Computed values

We ran DFT-PBEsol on monoclinic Ac$_4$N$_2$Te$_3$ (C2/m, #12) and found that its calculated band gap is 0.77 eV. We ran HSEsol on tetragonal Pt$_2$SiTi$_3$ (P4/mmm, #123) and found that its density of states within about 0.2 eV of the Fermi level is 0.574 states/eV per atom, its shear modulus (Hill average) is 84.14 GPa, its Young's modulus (Hill average) is 222.2 GPa, its elastic constant C11 is 330.1 GPa, its elastic constant C12 is 139.1 GPa and its elastic constant C13 is 140.3 GPa. We ran PET-OMAD-S (machine-learned potential) on triclinic Ag$_2$GaSSe$_3$Tl (P1, #1) and found that its shear modulus (Hill average) is 16.03 GPa, its Young's modulus (Hill average) is 43.71 GPa, its Poisson's ratio (Hill average) is 0.364, its longitudinal speed of sound in a polycrystal is 3.471 km/s, its transverse speed of sound in a polycrystal is 1.607 km/s and its elastic Debye temperature is 183.4 K. When monoclinic BeMg$_3$STe$_3$ (Cm, #8) is calculated with DFT-r2SCAN, the lowest optical phonon at the zone centre (negative if imaginary) is 71.76 cm⁻¹, the mean electronic relative permittivity is 5.238 and the long-wavelength refractive index (mean over directions) is 2.289.